[r²SCAN] orthorhombic La₅Ir₂Pt₂ (Cmce, No. 64): unscreened plasma frequency = 2.18 eV, v_F,rms = 3.06 ×10⁵ m/s, resistivity–mean free path product (ρλ) = 34.2 ×10⁻¹⁶ Ω m², minimum plasma energy ħω_p = 1.57 eV, ω_p,max = 2.53 eV, ρλ along the most favorable axis = 27.3 ×10⁻¹⁶ Ω m²
[r²SCAN] tetragonal Sc₂MgAg (P4/mmm, No. 123): unscreened plasma frequency = 4.06 eV, v_F,rms = 4.06 ×10⁵ m/s, resistivity–mean free path product (ρλ) = 12.9 ×10⁻¹⁶ Ω m², minimum plasma energy ħω_p = 3.44 eV, ω_p,max = 4.34 eV, ρλ along the most favorable axis = 11.0 ×10⁻¹⁶ Ω m²
[r2SCAN+rVV10] monoclinic NaIn₂PaTe₄ (P2/m, No. 10): unscreened plasma frequency = 1.62 eV, v_F,rms = 2.80 ×10⁵ m/s, resistivity–mean free path product (ρλ) = 57.9 ×10⁻¹⁶ Ω m², minimum plasma energy ħω_p = 0.31 eV, ω_p,max = 2.14 eV, ρλ along the most favorable axis = 33.6 ×10⁻¹⁶ Ω m²
[r²SCAN] orthorhombic V₂Zn₂Ga (Cmcm, No. 63): unscreened plasma frequency = 3.38 eV, v_F,rms = 3.98 ×10⁵ m/s, resistivity–mean free path product (ρλ) = 20.0 ×10⁻¹⁶ Ω m², minimum plasma energy ħω_p = 1.79 eV, ω_p,max = 4.10 eV, ρλ along the most favorable axis = 14.0 ×10⁻¹⁶ Ω m²
[r2SCAN+rVV10] CuGe2Te4 (P-42m): unscreened plasma frequency = 3.23 eV, v_F,rms = 5.38 ×10⁵ m/s, resistivity–mean free path product (ρλ) = 25.9 ×10⁻¹⁶ Ω m², minimum plasma energy ħω_p = 3.18 eV, ω_p,max = 3.31 eV, ρλ along the most favorable axis = 24.5 ×10⁻¹⁶ Ω m²
[r²SCAN] Pt14AuIn (Amm2): unscreened plasma frequency = 4.63 eV, v_F,rms = 3.05 ×10⁵ m/s, resistivity–mean free path product (ρλ) = 8.07 ×10⁻¹⁶ Ω m², minimum plasma energy ħω_p = 2.74 eV, ω_p,max = 5.47 eV, ρλ along the most favorable axis = 6.13 ×10⁻¹⁶ Ω m²
[r²SCAN] Cu8Ag (Immm): unscreened plasma frequency = 8.36 eV, v_F,rms = 10.8 ×10⁵ m/s, resistivity–mean free path product (ρλ) = 7.79 ×10⁻¹⁶ Ω m², minimum plasma energy ħω_p = 8.15 eV, ω_p,max = 8.66 eV, ρλ along the most favorable axis = 7.34 ×10⁻¹⁶ Ω m²
[r²SCAN] monoclinic Y₆PN₂S₂ (C2/m, No. 12): unscreened plasma frequency = 3.16 eV, v_F,rms = 4.50 ×10⁵ m/s, resistivity–mean free path product (ρλ) = 23.7 ×10⁻¹⁶ Ω m², minimum plasma energy ħω_p = 2.73 eV, ω_p,max = 3.61 eV, ρλ along the most favorable axis = 18.9 ×10⁻¹⁶ Ω m²
[r²SCAN] hexagonal La₃RhCu₂In₃ (P6̄2m, No. 189): unscreened plasma frequency = 3.31 eV, v_F,rms = 3.55 ×10⁵ m/s, resistivity–mean free path product (ρλ) = 17.0 ×10⁻¹⁶ Ω m², minimum plasma energy ħω_p = 3.27 eV, ω_p,max = 3.40 eV, ρλ along the most favorable axis = 14.9 ×10⁻¹⁶ Ω m²
[r2SCAN+rVV10] Cs2RhBr6 (Fm-3m): unscreened plasma frequency = 0.42 eV, v_F,rms = 0.80 ×10⁵ m/s, resistivity–mean free path product (ρλ) = 230 ×10⁻¹⁶ Ω m², degree of spin polarization of the current = -99 %
[r²SCAN] orthorhombic Ti₆WZn₅ (Cmmm, No. 65): unscreened plasma frequency = 2.12 eV, v_F,rms = 1.96 ×10⁵ m/s, resistivity–mean free path product (ρλ) = 22.7 ×10⁻¹⁶ Ω m², minimum plasma energy ħω_p = 1.40 eV, ω_p,max = 2.56 eV, ρλ along the most favorable axis = 15.9 ×10⁻¹⁶ Ω m²
[r²SCAN] rhombohedral MgCu₅ (R32, No. 155): unscreened plasma frequency = 7.39 eV, v_F,rms = 9.39 ×10⁵ m/s, resistivity–mean free path product (ρλ) = 8.90 ×10⁻¹⁶ Ω m², minimum plasma energy ħω_p = 7.13 eV, ω_p,max = 7.88 eV, ρλ along the most favorable axis = 8.19 ×10⁻¹⁶ Ω m²